Simulation summary

Ni [Fm3̄m, No. 225], vacancy-assisted diffusion of substitutional Cu on Ni sites, path: the lowest for long-range travel; RPBE; migration energy ΔEm: 1.07 eV
a-InGaZnO₄ cooled at a rate of 270 × 10¹² K/s, Ga atom (bonded to 5 O at 1.85 to 2.12 Å), defect-free, quenched sample 8; HSE06 on r2SCAN geometries (remark: such values missed their lab check; a learned potential made the glass); quadrupole interaction constant C_Q of the ⁷¹Ga nucleus: -30.4 MHz
ZnI + H → Zn + HI (all species adsorbed on Cu(111)); harmonic transition-state theory on optB88-vdW//rev-vdW-DF2 (remark: the same calculation in rev-vdW-DF2 missed its lab check on barriers; only an estimate, as no saddle converged); log10 of the site-normalized backward rate constant in s⁻¹ at unit coverages, 300 °C: 12.6
host In-O bond close to the interface of an amorphous Al₂O₃ film on amorphous InGaZn₄O₇, 2.0 Å into the amorphous InGaZn4O7 from interface 2, total charge 0, reaction: In-O + H2 → In-H + H-O; RPBE (remark: one path at one site in one model; not checked against measurements); relative energy of the initial state (zero: separated neutral site and H₂ gas molecule): 0.96 eV; transition-state energy relative to the isolated neutral site and gas-phase H₂: 1.92 eV; final-state energy, EFS, with the bare neutral site and H₂ in the gas phase as the energy zero: 1.53 eV
cyclo[CH2CH2CH2CH2CH2] adsorbed on Si-terminated MnP-type RhSi(011) (axes b < a < c); r2SCAN+rVV10//rev-vdW-DF2 (remark: the same calculation in rev-vdW-DF2 missed its lab check on binding energies); G_ads (harmonic), 10 Pa, 200 °C: 0.61 eV; G_ads (harmonic), 10 Pa, 300 °C: 0.85 eV; G_ads (harmonic), 10 Pa, 400 °C: 1.08 eV
In₂O₃ (amorphous), O atom (bonded to 4 In at 2.08 to 2.23 Å), defect-free, quenched sample 1; LAK on r2SCAN geometries (remark: such values missed their lab check; a learned potential made the glass); C_Q(¹⁷O): -2.65 MHz
Ru(0001)-p(2×2)-O (θ = 1/4, hcp sites), surface Ru atom (bonded to H and 9 Ru, and to C of the adsorbate; 1.2 Å below the adsorbate-free surface's top heavy atom) beside intact adsorbed CH3, coverage 0.99 per nm²; RPBE ΔSCF on r2SCAN+rVV10 geometries; Ru 3d5/2 core-level binding energy relative to EF (calibrated against one experimental peak): 279.65 eV; ΔEB(Ru 3d5/2) relative to the substrate line: -0.34 eV
H-terminated Si(110) (one H per surface Si atom), etch step (*Si)(*SiH)SiF2 → the surface without it + SiF2(g) (SiF2 leaving; once the site has reacted with 1 HF), 1.25 nm² cell; RPBE//r2SCAN+rVV10 (remark: not checked against measurements); reaction energy (to the adsorbed products, before desorption): 0.99 eV